First-principles data

- As2CNa2 [No. 139]: PET-MAD-S 1.6 (machine-learned potential) V/N 32.5 Å³ per atom
- GeLaPZn2 [No. 63]: MACE-MPA-0 (machine-learned potential) (remark: without LO-TO splitting) ω_max(Γ) 315 cm⁻¹
- intermetallic MoPd3Rh5 [No. 44]: MS-PBEl density of states within about 0.2 eV of the Fermi energy 0.935 states/eV per atom
- Cd2Pb4SSe4Te [No. 5], under biaxial strain of +1.6% in the (100) plane: PET-OMAD-S (machine-learned potential) V/N 27.1 Å³ per atom